{"compound": "amorphous oxide of In and Ga in the atomic ratio 1:2", "system": "metal atom (of those within 4 Å) whose 1s level changes most at an O vacancy (charge +2)", "method": "LAK on r2SCAN geometries", "remark": "such values missed their lab check; a learned potential made the glass; some sites include a lasting rearrangement of the glass", "magnitude of the ⁷¹Ga quadrupole coupling constant C_Q, averaged over 21 sites where the metal is Ga [MHz]": 28.5, "smallest magnitude of the ⁷¹Ga quadrupole coupling constant C_Q over 21 sites where the metal is Ga [MHz]": 11.0, "greatest absolute value of e²qQ/h (C_Q) for ⁷¹Ga among 21 such sites occupied by gallium [MHz]": 64.6, "1σ variability of the ⁷¹Ga QCC magnitude (C_Q) among 21 Ga sites [MHz]": 15.8, "mean abs. C_Q(⁷¹Ga), 3 GaO_3 sites [MHz]": 62.5, "mean abs. C_Q(⁷¹Ga), 16 GaO_4 sites [MHz]": 23.7}